First-principles data

DFT-PBEsol predicts that Pd$_3$Ta in #139 (on the lattice of TaNi3) has a density of states within about 0.2 eV of the Fermi level of 0.288 states/eV per atom, a mean Fermi velocity of 6.249 10⁵ m/s, a Drude plasma energy (mean over directions) of 5.228 eV, a Drude plasma energy (in the basal plane) of 5.450 eV, a Drude plasma energy (along c) of 4.754 eV and a resistivity times mean free path, ρλ (mean over directions) of 12.67 10⁻¹⁶ Ω m². vdW-DF-cx predicts that Ce$_2$Ru$_2$Zn in #71 has a density of states within about 0.2 eV of the Fermi level of 1.415 states/eV per atom. DFT-PBEsol predicts that GaNaSi in #129 (remark: doubtful) has a density of states within about 0.2 eV of the Fermi level of 0.128 states/eV per atom. vdW-DF3-opt2 gives PtRh in #166 a density of states within about 0.2 eV of the Fermi level of 1.667 states/eV per atom and a mean Fermi velocity of 3.856 10⁵ m/s. PBEsol+SOC gives Ta$_4$Ti in #166 a density of states within about 0.2 eV of the Fermi level of 1.564 states/eV per atom. PBEsol+SOC predicts that CoCuNi in #99 has a density of states within about 0.2 eV of the Fermi level of 1.108 states/eV per atom, a largest spin moment on one atom of 1.673 μB and a largest orbital moment on one atom, in size of 0.093 μB. DFT-PBEsol predicts that CN$_3$V$_2$W$_2$ in #65 (on the lattice of Ti2V2CN3) has a density of states within about 0.2 eV of the Fermi level of 0.654 states/eV per atom. DFT-PBEsol predicts that AlCdMgPt$_2$ in #119 has a density of states within about 0.2 eV of the Fermi level of 0.228 states/eV per atom.